anti-CdI2-type Ti2O (P-3m1), +1% uniaxial strain along [1-100] by PBEsol+DMFT → max. long-lived d moment (PM state) 0.067 μ_B, max. d-shell μ_inst 1.576 μ_B, quasiparticle mass renormalisation 1.223
RhIn2 (Fm-3m, no. 225) by PBEsol+DMFT → max. long-lived d moment (PM state) 0.040 μ_B, max. d-shell μ_inst 1.105 μ_B, quasiparticle mass renormalisation 1.054
NbTaW (Imma) by PBEsol+DMFT → max. long-lived d moment (PM state) 0.080 μ_B, max. d-shell μ_inst 1.745 μ_B, quasiparticle mass renormalisation 1.047
NbRu2In (R-3m), on the lattice of CrRu2In by PBEsol+DMFT → max. long-lived d moment (PM state) 0.050 μ_B, max. d-shell μ_inst 1.647 μ_B